[BEEF-vdW] ZnAt2 (space group P-3m1): frequency of the lowest Γ-point optical mode (negative values denote imaginary frequencies) = 25.13 cm^-1
[MACE-MPA-0 (machine-learned potential)] defect zinc-blende Si3P4: formation energy from the elements = -0.12 eV/atom
[MACE-MPA-0 (machine-learned potential)] La6LuScO2 (space group Fm-3m), (001) plane strained biaxially by +0.5%: cell volume per atom = 27.3 Å³/atom
[PBEsol] ordered Sn0.75Si0.25O2 (space group P3): ε∞ (isotropic average) = 2.735, static refractive index n(0) averaged over directions = 1.654, optical anisotropy Δn (ne − no) = -0.004
[PBEsol] Rb2LiTeH (space group P4/mmm): Debye temperature from elastic constants = 167.2 K
[HSE06] Lu3Zr (space group Pm-3m): formation energy from the elements = 0.14 eV/atom
[revM11] In3GaN2As2 (space group Cm): computed smallest direct gap = 4.221 eV
[PBEsol] TaS (space group I41md): product of resistivity and electron mean free path in the ab plane = 8.695 10⁻¹⁶ Ω m², ρ0 × λ (∥ c) = 17.87 10⁻¹⁶ Ω m²
[PET-OMat-S (machine-learned potential)] Ga3BP3As (space group Amm2): bulk modulus B = 84 GPa
[r2SCAN] MoAgNi2 (space group I-4m2): formation energy from the elements = 0.41 eV/atom
[PET-OMAD-S (machine-learned potential)] Cd2In3AlO8 (space group R-3m): G_VRH = 40.75 GPa, Hill Young's modulus EH = 111.6 GPa, elastic tensor component C11 = 215.5 GPa, elastic tensor component C12 = 129.4 GPa, elastic tensor component C13 = 96.27 GPa, elastic tensor component C33 = 207.0 GPa
[HSE06] ZnSe (space group P42/mnm): frequency of the highest optical mode at Γ in the computed cell = 225.8 cm^-1